Simulation summary

Q: What does DFT-PBEsol give for Zr4SnC2Se [P-6m2]?
A: The N(E) within ~0.2 eV of E<sub>F</sub> is 0.360 states/eV per atom, the VRH shear modulus G is 97.02 GPa, the Hill-averaged Young's modulus is 238.9 GPa, the C<sub>11</sub> is 257.4 GPa, the C<sub>12</sub> is 77.44 GPa and the C<sub>13</sub> is 97.84 GPa.

Q: What does HSE12s give for SrFeN [P4/nmm]?
A: The N(E) within ~0.2 eV of E<sub>F</sub> is 0.316 states/eV per atom, the spin polarization near E<sub>F</sub> is 34.93 % and the maximum site-projected spin moment is 3.196 μ_B.

Q: What does DFT (LDA) give for Mn<sub>2</sub>CoGa [F-43m] (+2.4% biaxial strain in the (001) plane) (remark: doubtful)?
A: The N(E) within ~0.2 eV of E<sub>F</sub> is 0.333 states/eV per atom, the avg. Fermi velocity v<sub>F</sub> is 1.674 10⁵ m/s, the spin polarization near E<sub>F</sub> is 65.25 %, the maximum site-projected spin moment is 2.269 μ_B, the strain energy E<sub>s</sub> is 10.54 meV/atom and the average in-plane stress (σ<sub>xx</sub> + σ<sub>yy</sub>)/2 (tensile > 0) is 6.608 GPa.

Q: What does DFT-r2SCAN give for NbNi [P21/m] (on the lattice of MoNi)?
A: The N(E) within ~0.2 eV of E<sub>F</sub> is 0.952 states/eV per atom and the avg. Fermi velocity v<sub>F</sub> is 3.370 10⁵ m/s.

Task: estimate the DFT-PBEsol result for CaRhSi<sub>3</sub> [I4mm].
Answer: N(E) within ~0.2 eV of E<sub>F</sub> 0.375 states/eV per atom, VRH shear modulus G 41.83 GPa, Hill-averaged Young's modulus 111.6 GPa, C<sub>11</sub> 143.6 GPa, C<sub>12</sub> 85.09 GPa and C<sub>13</sub> 93.12 GPa

Q: What does DFT (LDA) give for Zr<sub>3</sub>Ti<sub>3</sub>Ge<sub>2</sub>As [P-62m] (+2% biaxial strain in the (0001) plane)?
A: The N(E) within ~0.2 eV of E<sub>F</sub> is 0.404 states/eV per atom.

Task: estimate the vdW-DF3-opt1 result for AuPt<sub>2</sub>Zn [I-4m2] (-3% biaxial strain in the (001) plane).
Answer: N(E) within ~0.2 eV of E<sub>F</sub> 0.687 states/eV per atom, avg. Fermi velocity v<sub>F</sub> 4.086 10⁵ m/s, strain energy E<sub>s</sub> 14.53 meV/atom and average in-plane stress (σ<sub>xx</sub> + σ<sub>yy</sub>)/2 (tensile > 0) -4.921 GPa

Task: estimate the HSE12s result for TaVGa [Imma].
Answer: N(E) within ~0.2 eV of E<sub>F</sub> 0.508 states/eV per atom, VRH shear modulus G 121.6 GPa, Hill-averaged Young's modulus 303.6 GPa, ν (Hill average) 0.248, longitudinal wave velocity of the polycrystalline aggregate 5.723 km/s and polycrystalline transverse sound velocity 3.310 km/s

Q: What does rev-vdW-DF2 give for hexagonal TaMoRu3Ag3 [P-6m2]?
A: The N(E) within ~0.2 eV of E<sub>F</sub> is 0.838 states/eV per atom.

Task: estimate the vdW-DF2 result for EuCuGe<sub>3</sub> [I4mm].
Answer: N(E) within ~0.2 eV of E<sub>F</sub> 0.597 states/eV per atom, spin polarization near E<sub>F</sub> 49.14 % and maximum site-projected spin moment 6.594 μ_B

Task: estimate the HSE12s result for TiMo<sub>3</sub>C<sub>2</sub>N<sub>2</sub> [I4/mmm].
Answer: N(E) within ~0.2 eV of E<sub>F</sub> 0.477 states/eV per atom

Q: What does DFT-PBEsol give for Y<sub>2</sub>PtGa<sub>3</sub> [Cm]?
A: The N(E) within ~0.2 eV of E<sub>F</sub> is 0.459 states/eV per atom, the VRH shear modulus G is 52.25 GPa, the Hill-averaged Young's modulus is 133.5 GPa, the orientationally averaged unscreened plasma frequency is 3.359 eV, the ρ × λ (directional average) is 20.79 10⁻¹⁶ Ω m² and the ν (Hill average) is 0.278.